Computed values

* MoNiSi in Imma, No. 74, using the MoNiGa cell parameters: SOGGA density of states N(E) averaged over approximately E<sub>F</sub> ± 0.2 eV 0.681 states/eV per atom
* HfRh4Zn2Si in P4/mmm: DFT-LDA density of states N(E) averaged over approximately E<sub>F</sub> ± 0.2 eV 0.214 states/eV per atom
* BaPdCdGa in R3m, No. 160: r2SCAN+SOC density of states N(E) averaged over approximately E<sub>F</sub> ± 0.2 eV 0.573 states/eV per atom, mean magnitude of the group velocity on the Fermi surface 5.088 10⁵ m/s
* VW<sub>7</sub> in P4/mmm, No. 123: SCAN+rVV10 density of states N(E) averaged over approximately E<sub>F</sub> ± 0.2 eV 0.365 states/eV per atom
* NbSi3C4 in P3m1: MS-PBEl density of states N(E) averaged over approximately E<sub>F</sub> ± 0.2 eV 0.309 states/eV per atom
* NiAuIn<sub>2</sub> in R3m, No. 160, using the NiAuAg<sub>2</sub> cell parameters: GGA-PBEsol (remark: doubtful) density of states N(E) averaged over approximately E<sub>F</sub> ± 0.2 eV 0.502 states/eV per atom, mean magnitude of the group velocity on the Fermi surface 5.485 10⁵ m/s
* NiGe in Pmmn: HSE density of states N(E) averaged over approximately E<sub>F</sub> ± 0.2 eV 0.232 states/eV per atom, mean magnitude of the group velocity on the Fermi surface 7.972 10⁵ m/s
* TiWNi<sub>2</sub>Zn<sub>2</sub> in P-3m1, No. 164: HSE density of states N(E) averaged over approximately E<sub>F</sub> ± 0.2 eV 0.211 states/eV per atom, G<sub>Hill</sub> 84.98 GPa, polycrystalline Young's modulus (Hill) 220.4 GPa, C11 323.7 GPa, C12 120.7 GPa, C13 85.94 GPa
* ZrWO<sub>4</sub> in Cmmm, No. 65: HSE density of states N(E) averaged over approximately E<sub>F</sub> ± 0.2 eV 0.369 states/eV per atom
* ZrPt<sub>2</sub>S<sub>2</sub>Te<sub>4</sub> in P3m1, No. 156, biaxially strained by +0.75% in the (0001) plane: HSE density of states N(E) averaged over approximately E<sub>F</sub> ± 0.2 eV 0.264 states/eV per atom
* AgGa<sub>2</sub>Ge in P4/mmm, No. 123: OFR2 (remark: doubtful: it relaxed to a cell whose proportions differ from the given one's by over 8%) density of states N(E) averaged over approximately E<sub>F</sub> ± 0.2 eV 0.341 states/eV per atom, mean magnitude of the group velocity on the Fermi surface 11.57 10⁵ m/s
* Sc<sub>3</sub>PdGa<sub>3</sub>Ge<sub>2</sub> in P-62m, No. 189: GGA-PBEsol density of states N(E) averaged over approximately E<sub>F</sub> ± 0.2 eV 0.459 states/eV per atom, G<sub>Hill</sub> 46.97 GPa, polycrystalline Young's modulus (Hill) 122.4 GPa, C11 144.6 GPa, C12 90.94 GPa, C13 70.20 GPa
* CaLaNiCu in Amm2: HSE12s density of states N(E) averaged over approximately E<sub>F</sub> ± 0.2 eV 0.621 states/eV per atom, mean magnitude of the group velocity on the Fermi surface 3.865 10⁵ m/s
* Ti2N in P-3m1: r2SCAN+rVV10 density of states N(E) averaged over approximately E<sub>F</sub> ± 0.2 eV 0.949 states/eV per atom, mean magnitude of the group velocity on the Fermi surface 2.340 10⁵ m/s
* CoB in Cmcm, No. 63: r2SCAN-L density of states N(E) averaged over approximately E<sub>F</sub> ± 0.2 eV 0.359 states/eV per atom, mean magnitude of the group velocity on the Fermi surface 3.072 10⁵ m/s
* TiFeO<sub>3</sub> in R3c, No. 161: PBEsol+SOC density of states N(E) averaged over approximately E<sub>F</sub> ± 0.2 eV 0.741 states/eV per atom, maximum atom-resolved spin moment 3.299 μB, magnitude of the largest atomic orbital magnetic moment 0.050 μB; vs observed: TiFeO3 (ilmenite, R-3): ordered moment = 4 μB (for Fe)
* CaMgRh<sub>2</sub>N<sub>2</sub> in P4/mmm, No. 123: WC density of states N(E) averaged over approximately E<sub>F</sub> ± 0.2 eV 0.489 states/eV per atom
* B2 MnPd in Pm-3m, No. 221, biaxially strained by -2.4% in the (001) plane: SCAN (remark: not the ground state) density of states N(E) averaged over approximately E<sub>F</sub> ± 0.2 eV 0.367 states/eV per atom, mean magnitude of the group velocity on the Fermi surface 6.388 10⁵ m/s, spin polarization near the Fermi level -25.35 %, maximum atom-resolved spin moment 4.167 μB; vs observed: unstrained MnPd (CuAuI type, P4/mmm): ordered moment = 4.4 μB (for Mn, 298 K, neutron diffraction)
* Pd<sub>5</sub>ZnP in P4/mmm, No. 123: r²SCAN density of states N(E) averaged over approximately E<sub>F</sub> ± 0.2 eV 0.338 states/eV per atom
* Ti<sub>5</sub>Al in Cmmm, No. 65: r2SCAN-L density of states N(E) averaged over approximately E<sub>F</sub> ± 0.2 eV 1.265 states/eV per atom
* CdRhPdZn in F-43m, No. 216: HSE density of states N(E) averaged over approximately E<sub>F</sub> ± 0.2 eV 0.149 states/eV per atom
* Au3Ag2In in P-6m2: r2SCAN+SOC density of states N(E) averaged over approximately E<sub>F</sub> ± 0.2 eV 0.272 states/eV per atom
* ScNiF<sub>6</sub> in R-3, No. 148, at 1.5 GPa: GGA-PBEsol density of states N(E) averaged over approximately E<sub>F</sub> ± 0.2 eV 0.562 states/eV per atom, spin polarization near the Fermi level 100 %, maximum atom-resolved spin moment 0.799 μB
* Ni<sub>8</sub>Sn in I4/mmm, No. 139, biaxially strained by -1.5% in the (001) plane: HSE (remark: doubtful: it relaxed to a cell whose proportions differ from the given one's by over 8%) density of states N(E) averaged over approximately E<sub>F</sub> ± 0.2 eV 0.317 states/eV per atom, spin polarization near the Fermi level -17.51 %, maximum atom-resolved spin moment 0.826 μB, E<sub>strain</sub> 5.509 meV per atom, mean in-plane stress σ<sub>∥</sub> (positive = tensile) -4.995 GPa